Compound  Symmetry  Case  Theory  Remark  Result  measured
MgSc2Rh  P4/mmm  -  vdW-DF3-opt2  without LO-TO splitting  highest zone-center phonon frequency 243 cm-1  -
C14 Laves phase TiCr2  -  -  DFT-r2SCAN  -  lattice constant a 4.855 Å; lattice constant c 7.784 Å; density 6.347 g/cm³; mean distance to the nearest neighbour 2.519 Å; shortest distance from Cr to its first shell of neighbours 2.381 Å; longest distance from Cr to its first shell of neighbours 2.841 Å  a = 4.9, c = 7.927 Å (hexagonal, high-temperature form)
iron  Fm-3m  -  DFT-PBEsol  -  transverse speed of sound in a polycrystal 4.485 km/s; elastic Debye temperature 689.8 K  Fe (Im-3m): transverse speed of sound 3.23 km/s (polycrystal, 293 K), Debye temperature 457 K (calorimetric, from low-temperature heat capacity)
Pt2Al  Pnma  -  PET-OMat-S (machine-learned potential)  -  volume 14.9 Å³/atom  -
CuAu-ordered copper indium sulfide  P-4m2  -  DFT-HSE06  -  theoretical band gap 1.17 eV  CuInS2 (chalcopyrite, I-42d): band gap 1.54 eV (298 K)
BaYFe4P4  P4/mmm  at 3 GPa  DFT-PBEsol  -  elastic constant C33 163.4 GPa; elastic constant C44 91.75 GPa; Poisson's ratio (Hill average) 0.220; longitudinal speed of sound in a polycrystal 6.393 km/s; transverse speed of sound in a polycrystal 3.829 km/s; elastic Debye temperature 511.7 K  -
Pb2Cd3SeTe4  I4mm  -  vdW-DF2  -  density of states within about 0.2 eV of the Fermi level 0.267 states/eV per atom  -
Ta5Os  Cmmm  -  DFT-r2SCAN  -  density of states within about 0.2 eV of the Fermi level 0.766 states/eV per atom  -
CsICl6  R-3  -  DFT-r2SCAN  -  theoretical band gap 2.68 eV  -
V4IrNi3  R-3m  at 6 GPa  DFT-PBEsol  -  lattice constant a 4.076 Å; lattice constant c 19.95 Å; density 9.930 g/cm³; mean distance to the nearest neighbour 2.370 Å; shortest distance from Ir to its first shell of neighbours 2.591 Å; longest distance from Ir to its first shell of neighbours 2.711 Å  -
ErPtSb  F-43m  -  rMS-RPBEl  -  density of states within about 0.4 eV of the Fermi level 1.494 states/eV per atom; spin polarisation near the Fermi level -90.32 %; largest spin moment on one atom 2.761 μB  -
Y2Hf2Rh3  R-3m  -  MS2  doubtful: it includes the strain energy of another functional's geometry  formation energy -0.73 eV/atom  -